Calculated properties

reaction Ti(N(CH3)2)(NH3)* → Ti(HN(CH3)2)(NH2)* on N/Ti-terminated TiN(100) / harmonic transition-state theory on optB88-vdW//rev-vdW-DF2 (remark: the same calculation in rev-vdW-DF2 missed its lab check on barriers) / log10 of the forward rate constant in s⁻¹ (200 °C): 2.2 / log10 of the forward rate constant in s⁻¹ (300 °C): 4.2 / log10 of the forward rate constant in s⁻¹ (400 °C): 5.6 / log10 of the backward rate constant in s⁻¹ (300 °C): 3.8
removal of CF₃ from gaseous SnH₃(CF₃) to leave SnH₃ / CCSD(T)//ωB97X-D3(BJ) (remark: not checked against measurements) / bond dissociation energy at 0 K: 2.88 eV
bare Cu(111) surface, (tert-butyl)(dimethylamino)dimethylsilane adsorbed, surface cell area 0.88 nm² / optB88-vdW//r2SCAN+rVV10 (remark: not checked against measurements) / molecular adsorption energy (negative if bound): -0.87 eV
a-SiO₂ slab with 4.1 surface OH per nm², reaction O-[C3H9Si]* + SiH2(NEt2)2 → O-SiH2(NEt2)* + [C3H9Si]NEt2 (SiH2(NEt2)2 = bis(diethylamino)silane) at a full inhibitor layer of (dimethylamino)trimethylsilane (bound by SiMe3(NMe2) + H* → SiC3H9* + C2H7N; 2.8 per nm²), less one molecule per cell,, 1.45 nm² surface unit cell, gas-phase pressure of 10 Pa / transition-state theory on r2SCAN+rVV10 (remark: not checked against measurements; from a constrained structure, not a true saddle; one patch of a glass that a learned potential made; the slab has a lower form; with estimated vibrations) / log10 of the prefactor of the reaction from the adsorbed state in s⁻¹ (250 °C): 11.2 / log10 of the rate constant of the reaction from the adsorbed state in s⁻¹ (250 °C): -9.3
gaseous NH2Br, name: bromoamine / binary-encounter-Bethe (BEB) theory on Hartree-Fock orbitals with an ωB97M-V threshold (remark: not checked against measurements) / electron-impact ionization rate coefficient (Maxwellian electrons, kT = 2 eV): 2e-16 m³/s / electron-impact ionization rate coefficient (Maxwellian electrons, kT = 3 eV): 1.6e-15 m³/s / electron-impact ionization rate coefficient (Maxwellian electrons, kT = 5 eV): 9.9e-15 m³/s / electron-impact ionization rate coefficient (Maxwellian electrons, kT = 10 eV): 4.9e-14 m³/s
bare W(110) surface, reaction Hf(NMe2)4 → Hf(NMe2)3* + NMe2* (Hf(NMe2)4 = tetrakis(dimethylamido)hafnium) at a full inhibitor layer of (dimethylamino)trimethylsilane (bound by SiMe3(NMe2) → SiC5H14N* + ½ H2; 2.0 per nm²), surface cell area 1.48 nm² / r2SCAN+rVV10 (remark: an unconfirmed saddle; other bonds change too; the inhibitors move aside, over an unknown barrier) / Bader charge of the reacting W atom at the transition state: 0.34 e / Bader charge of the reacting Hf atom at the transition state: 2.34 e / Bader charge of the reacting N atom at the transition state: -1.16 e
reaction WO₃(g) → WO₂(g) + O(g) / CCSD(T)//ωB97X-D3(BJ) (remark: not checked against measurements) / bond dissociation energy at 0 K: 6.11 eV
initially unpassivated platinum (110) surface with chlorine adsorbed to an areal density of 13.8 atoms/nm², removal of one surface atom as PtCl2(g), 0.87 nm² supercell / r2SCAN+rVV10 (remark: not checked against measurements; a rebuilt layer, which a real surface needn't reach; an upper bound; its electronic state is in doubt) / removal energy (at the easiest site found, with any ligands taken from the surface): 3.79 eV